DFT results

rock-salt YbS in Fm-3m
functional: r2SCAN
interband contribution to ε_2 at 3 eV: 2.3
interband contribution to ε_2 at 5 eV: 4.4

orthorhombic AuGeS in Pmn2_1
functional: r2SCAN
interband contribution to ε_2 at 0.5 eV: 4.8
interband contribution to ε_2 at 0.75 eV: 14
interband contribution to ε_2 at 1 eV: 19
interband contribution to ε_2 at 1.25 eV: 16
interband contribution to ε_2 at 1.5 eV: 12
interband contribution to ε_2 at 2 eV: 13